First-principles data

| Crystal | Case | Functional | Remark | Result |
|---|---|---|---|---|
| F-adsorbed InP(110) (θ = 4.1 F/nm², initially adsorbate-free surface) | reaction 1/2 F2(g) → F(surface), 1.47 nm² slab cell | HSE06//r2SCAN+rVV10 | r2SCAN+rVV10 missed its lab check on metals; a rebuilt layer, which a real surface needn't reach | average reaction energy from zero to this coverage -3.34 eV; mean energy of reaction for raising the coverage from 2.7 per nm² to this value -3.38 eV |
| O-precovered Mo(110) (θ_O = 0.5 ML, 2×1, threefold hollows) after Cl adsorption to a coverage of 14.3 nm⁻² | reaction HCl(g) → Cl(surface) + 1/2 H2(g), 1.12 nm² slab cell | r2SCAN+rVV10 | this method missed its lab check; a rebuilt layer, which a real surface needn't reach | average reaction energy from zero to this coverage -0.65 eV |
| tungsten (110) surface, bare before adsorption, with 21.2 × 10¹⁴ O atoms/cm² adsorbed | reaction O(g) → O(surface), 0.85 nm² slab cell | rev-vdW-DF2//r2SCAN+rVV10 | r2SCAN+rVV10 missed its lab check; a rebuilt layer, which a real surface needn't reach; this coverage is unstable against its neighbours, or a lower structure was missed | average reaction energy from zero to this coverage -6.59 eV |
| nickel (100) surface, bare before adsorption, with 12.5 × 10¹⁴ N atoms/cm² adsorbed | reaction N(g) → N(surface), 0.96 nm² slab cell | r2SCAN+rVV10 | this method missed its lab check; a lower structure may exist; a rebuilt layer, which a real surface needn't reach; its electronic state is in doubt; the slab may be too thin | average reaction energy from zero to this coverage -5.32 eV |
| AlN(10-10), with one NH2 on each top Al and one H on each top N, after replacing 4.3 NH2 per nm² by Cl | reaction NH2(surface) + HCl(g) → Cl(surface) + NH3(g), 0.93 nm² cell | HSE06//r2SCAN+rVV10 | not checked against measurements | average reaction energy from zero to this coverage -0.98 eV; mean energy of reaction for raising the coverage from 2.2 per nm² to this value -0.93 eV |
| bromine-modified α-Al2O3(0001) (2.9 O/nm² of the bare surface replaced, each by 2 Br) | reaction O(surface) + 2 HBr(g) → 2 Br(surface) + H2O(g), 1.37 nm² slab cell | RPBE//r2SCAN+rVV10 | not checked against measurements; a rebuilt layer, which a real surface needn't reach | average reaction energy from zero to this coverage -1.54 eV; mean energy of reaction for raising the coverage from 0.7 per nm² to this value -1.41 eV |
| hydroxylated rutile SnO2(110), with 4.7 terminal OH and 4.7 bridging OH per nm², after adsorbing 4.7 HCl per nm² | reaction HCl(g) → HCl(surface, split or whole), 1.29 nm² slab cell | rev-vdW-DF2//r2SCAN+rVV10 | not checked against measurements; sensitive to the slab's thickness | average reaction energy from zero to this coverage -0.97 eV; mean energy of reaction for raising the coverage from 3.1 per nm² to this value -0.95 eV |
| Si(110), H-capped at every top Si atom, with Cl in place of 0.8 H per nm² | reaction H(surface) + HCl(g) → Cl(surface) + H2(g), 1.25 nm² slab cell | r2SCAN+rVV10 | this method missed its lab check on metals | average reaction energy from zero to this coverage -0.84 eV |
| initially bare wurtzite-structure ZnO(10-10) in which each of 0.7 O per nm² has been replaced by 2 Br | reaction O(surface) + 2 HBr(g) → 2 Br(surface) + H2O(g), 1.34 nm² slab cell | rev-vdW-DF2//r2SCAN+rVV10 | not checked against measurements | average reaction energy from zero to this coverage -2.50 eV |
| α-cristobalite SiO2(101) with 4.9 single silanols per nm², after replacing 4.9 OH per nm² by F | reaction OH(surface) + 1/2 F2(g) → F(surface) + 1/2 O2(g) + 1/2 H2(g), 1.63 nm² cell | rev-vdW-DF2//r2SCAN+rVV10 | not checked against measurements | average reaction energy from zero to this coverage -0.59 eV |
| platinum (111) surface, bare before adsorption, with 15.0 × 10¹⁴ Cl atoms/cm² adsorbed | reaction 1/2 Cl2(g) → Cl(surface), 0.80 nm² slab cell | r2SCAN+rVV10 | this method missed its lab check; a rebuilt layer, which a real surface needn't reach; r2SCAN+rVV10's magnetism here may be an artefact | average reaction energy from zero to this coverage -1.17 eV; mean energy of reaction for raising the coverage from 11.2 per nm² to this value -0.74 eV |
| copper (110) surface, bare before adsorption, with 22.3 × 10¹⁴ H atoms/cm² adsorbed | reaction 1/2 H2(g) → H(surface), 0.72 nm² slab cell | r2SCAN+rVV10 | this method missed its lab check | average reaction energy from zero to this coverage -0.12 eV; mean energy of reaction for raising the coverage from 16.7 per nm² to this value 0.19 eV |
| hydroxylated β-Ga2O3(010), with 5.8 terminal OH and 5.8 bridging OH per nm², after replacing 5.8 OH per nm² by Br | reaction OH(surface) + HBr(g) → Br(surface) + H2O(g), 1.37 nm² cell | r2SCAN+rVV10 | not checked against measurements | average reaction energy from zero to this coverage -0.47 eV; mean energy of reaction for raising the coverage from 2.9 per nm² to this value -0.26 eV |
| initially bare Ir(100), after adsorbing 10.2 H per nm² | reaction 1/2 H2(g) → H(surface), 1.18 nm² cell | rev-vdW-DF2//r2SCAN+rVV10 | r2SCAN+rVV10 missed its lab check | average reaction energy from zero to this coverage -0.66 eV; mean energy of reaction for raising the coverage from 6.8 per nm² to this value -0.70 eV |
| hydroxylated monoclinic HfO2 (-111) slab, 2.3 terminal OH and 2.3 bridging OH per nm², 0.8 OH per nm² replaced by F | reaction OH(surface) + HF(g) → F(surface) + H2O(g), 1.31 nm² slab cell | RPBE//r2SCAN+rVV10 | not checked against measurements | average reaction energy from zero to this coverage -0.65 eV |
| initially clean amorphous InGaZnO4 with 3.4 O atoms per nm² each replaced by 2 Br | reaction O(surface) + 2 HBr(g) → 2 Br(surface) + H2O(g), 1.16 nm² slab cell | rev-vdW-DF2//r2SCAN+rVV10 | not checked against measurements; a rebuilt layer, which a real surface needn't reach; one patch of a glass that a learned potential made | average reaction energy from zero to this coverage -2.53 eV; mean energy of reaction for raising the coverage from 1.7 per nm² to this value -2.21 eV |
| initially bare anatase TiO2(101), after replacing 3.4 O per nm² by S | reaction O(surface) + 1/2 S2(g) → S(surface) + 1/2 O2(g), 1.16 nm² slab cell | r2SCAN+rVV10 | not checked against measurements | average reaction energy from zero to this coverage 1.88 eV |
| originally adsorbate-free Ge(100) with buckled dimer rows in p(2×2) order, with 6.3 Br nm⁻² added by adsorption | reaction 1/2 Br2(g) → Br(surface), 1.28 nm² slab cell | RPBE//r2SCAN+rVV10 | r2SCAN+rVV10 missed its lab check on metals | average reaction energy from zero to this coverage -1.43 eV; mean energy of reaction for raising the coverage from 4.7 per nm² to this value -1.39 eV |
| initially bare C-type (bixbyite) In2O3(111) after HBr adsorption to a surface coverage of 0.6 per square nanometer | reaction HBr(g) → HBr(surface, split or whole), 1.78 nm² slab cell | rev-vdW-DF2//r2SCAN+rVV10 | not checked against measurements | average reaction energy from zero to this coverage -2.65 eV |
| TiN(111), with a full layer of O in the places of the next N, after adsorbing 3.2 Cl per nm² | reaction 1/2 Cl2(g) → Cl(surface), 0.93 nm² slab cell | r2SCAN+rVV10 | not checked against measurements; a rebuilt layer, which a real surface needn't reach | average reaction energy from zero to this coverage -2.17 eV |
| rearranged form of amorphous Si3N4 with F and NH, after replacing 5.2 N per nm² by 3 F each | reaction N(surface) + 3 HF(g) → 3 F(surface) + NH3(g), 1.16 nm² cell | HSE06//r2SCAN+rVV10 | not checked against measurements; a rebuilt layer, which a real surface needn't reach; its edge-sharing tetrahedra may be unusually reactive; one patch of a glass that a learned potential made | average reaction energy from zero to this coverage -3.09 eV; mean energy of reaction for raising the coverage from 3.4 per nm² to this value -2.27 eV |
| Br-adsorbed NiAl(110) (θ = 13.0 Br/nm², initially adsorbate-free surface) | reaction 1/2 Br2(g) → Br(surface), 0.92 nm² slab cell | r2SCAN+rVV10 | this method missed its lab check; a rebuilt layer, which a real surface needn't reach | average reaction energy from zero to this coverage -1.64 eV; mean energy of reaction for raising the coverage from 8.7 per nm² to this value -1.13 eV |
| GaN(0001) with every outermost Ga singly capped (OH:H2O = 3:1), following OH → F ligand exchange at 5.7 nm⁻² | reaction OH(surface) + HF(g) → F(surface) + H2O(g), 1.05 nm² slab cell | HSE06//r2SCAN+rVV10 | not checked against measurements; the polar slab has an unscreened field; the starting surface has a lower form | average reaction energy from zero to this coverage -0.31 eV; mean energy of reaction for raising the coverage from 2.9 per nm² to this value -0.25 eV |
| initially bare Ag(111), after adsorbing 6.9 Cl per nm² | reaction Cl(g) → Cl(surface), 0.86 nm² cell | RPBE//r2SCAN+rVV10 | r2SCAN+rVV10 missed its lab check | average reaction energy from zero to this coverage -2.31 eV |